crystal; case; functional; remark; result
bilayer of WSiGeN4 (N-Si-N-W-N-Ge-N from the bottom) sliding from AbBcBbA BaAcAaB to AbBcBbA CbBaBbC stacking; sites labeled bottom to top, uppercase for anions and lowercase for cations; rev-vdW-DF2; not checked against measurements; "lattice constant (fixed at the lone layer's) 2.959 Å; change in the electrostatic potential step (vacuum above minus below) 93.9 mV; switchable 2D polarization (half the magnitude of the change in the vertical dipole per area) 0.416 pC/m; peak interlayer shear stress (out of AbBcBbA BaAcAaB stacking) 1108 MPa"
bilayer of GaSe-type Ga2SeTe (Se-Ga-Ga-Te from the bottom) on ZrSe2 sliding from AbC AccA to AbC BaaB stacking; stacking listed bottom to top, anions in uppercase, layers strained to a common in-plane lattice constant; optB86b-vdW; not checked against measurements; lattice constant 3.848 Å
bilayer of H-MoSeTe (Te-Mo-Se from the bottom) on H-MoSeTe (Se-Mo-Te from the bottom) sliding from AbA BaB to AbA CbC stacking; sites labeled bottom to top, uppercase for anions and lowercase for cations; optB86b-vdW; not checked against measurements; lattice constant (fixed at the lone layer's) 3.405 Å
CuInP₂S₆-type monolayer of CuScP₂Se₆; relaxed from a polar starting point, upward polarization; r2SCAN+rVV10; another form is lower than the polar one; lattice constant 6.402 Å
bilayer of boron phosphide on WSSe (S-W-Se from the bottom) sliding from AbA Ba to AbA Cb stacking; stacking listed bottom to top, anions in uppercase, layers strained to a common in-plane lattice constant; DFT (LDA); not checked against measurements; "lattice constant 3.186 Å; change in the electrostatic potential step (vacuum above minus below) 80.6 mV; switchable 2D polarization (half the magnitude of the change in the vertical dipole per area) 0.357 pC/m; sliding barrier (out of AbA Cb stacking) 26.49 meV per unit cell; sliding barrier per area (out of AbA Cb stacking) 3.013 meV/Å²; sliding barrier (out of AbA Ba stacking) 0.60 meV per unit cell"
a bilayer of α-In2Se3-type In2S3 (fourfold side down) on α-In2Se3-type In2S3 (fourfold side up) sliding from AcBbA BcCaB to AcBbA CaAbC stacking; at +2% biaxial strain, sites lettered from the bottom, anions in capitals; rev-vdW-DF2; "not checked against measurements; a layer's own planes slip at some shifts, so it may keep its form only by symmetry"; "lattice constant (fixed at the lone layer's with this strain) 3.968 Å; change in the electrostatic potential step (vacuum above minus below) -59.2 mV; switchable 2D polarization (half the magnitude of the change in the vertical dipole per area) 0.262 pC/m; peak interlayer shear stress 378 MPa"
bilayer of α-In2Se3-type Al2Se3 (fourfold side down) sliding from AbBcA BcCaB to AbBcA CaAbC stacking; sites labeled bottom to top, uppercase for anions and lowercase for cations; DFT (LDA); not checked against measurements; lattice constant (fixed at the lone layer's) 3.711 Å
parallel bilayer of CdI2-type ZnI2 sliding from AbC AbC to AbC BcA stacking; sites labeled bottom to top, uppercase for anions and lowercase for cations; DFT (LDA); not checked against measurements; "lattice constant (fixed at the lone layer's) 3.941 Å; sliding barrier (out of AbC AbC stacking) 18.92 meV per unit cell; sliding barrier per area (out of AbC AbC stacking) 1.407 meV/Å²; sliding barrier (out of AbC BcA stacking) 9.98 meV per unit cell; peak interlayer shear stress (out of AbC AbC stacking) 276 MPa"